r2SCAN+rVV10 predicts that chalcopyrite BeSiAs₂ has a calculated band gap of 1.27 eV. hybrid DFT (HSE06) gives Ba₁₅CuW₇ReO₄₀ [No. 8] a calculated band gap of 2.39 eV. r2SCAN+rVV10 predicts that BaYO2 [P63/mmc] has a calculated band gap of 0.00 eV. hybrid DFT (HSE06) gives ordered Sr₀.₂₅Ca₀.₇₅HfO₃ [No. 26] a calculated band gap of 6.06 eV. HSEsol gives ZnGaPS [No. 29] a calculated band gap of 2.92 eV. DD-r2SCANH with spin-orbit coupling gives chalcopyrite CuGaSe₂ a calculated band gap of 1.20 eV. Experimentally, CuGaSe2 (I-42d) has a band gap of 1.68 eV (chalcopyrite). DFT (r2SCAN) predicts that Ni₈SiSe₁₅ [No. 8] has a calculated band gap of 0.07 eV. hybrid DFT (HSE06) predicts that V₂Mo₂O₁₁ [No. 9] has a calculated band gap of 2.46 eV.